Simulation summary

Calculations on Zn$_2$HfO$_4$ [C2/m] with PBEsol+U yield a volume of 12 Å³ per atom.